first transition state for cleavage of the Si-N bond in the silicon nitride cluster model Si(OH)3-NH2 by aqueous HF2⁻, 1 further explicit water, etchant at 1 mol/L, associative path; at this point: Si-F forms and H transfer by B3LYP-D4/C-PCM => d(Si–N) for the bond to the leaving group 1.727 Å, modulus of the imaginary frequency ωi 166 cm⁻¹, silicon–fluorine separation along the forming bond 2.203 Å, angle between the incoming and leaving groups at the reaction center 81 °
zinc blende ZnO with Li on 16.7% of the cation sites and Y on 16.7% of the cation sites, stress-free, one quasi-random Zn32Li8Y8O48 cell by r²SCAN+rVV10 => effective coordination number of O 3.9, mean bond length of oxygen atoms 1.997 Å